Calculated properties

formula & case & method & remark & result \\
\hline
surface reaction CCHCHCHC(ads) → CHCHCHC(ads) + C(ads) on nitrogen-covered Ir(111) (3.9 N atoms/nm²) & 1.03 nm² cell & optB88-vdW//rev-vdW-DF2 & the same calculation in rev-vdW-DF2 missed its lab check on clean surfaces' barriers; the barrier may be too high, as the path starts above the reactants' lowest state; the saddle has no imaginary mode on a rigid slab; the layer rearranges into a higher form than its reference, and a lower one may exist & activation barrier from the adsorbed reactant 1.86 eV; reverse activation barrier from the separately adsorbed products 0.49 eV; energy of the transition state less that on the clean surface, both relative to the gas 0.98 eV \\
reaction cyclo[CH2CH2CHCHCH]* → CpH* + H* on Si-terminated ZrSi2(021) (axes c < a < b) & - & optB88-vdW//rev-vdW-DF2 & the same calculation in rev-vdW-DF2 missed its lab check & activation barrier from the adsorbed reactant 1.17 eV \\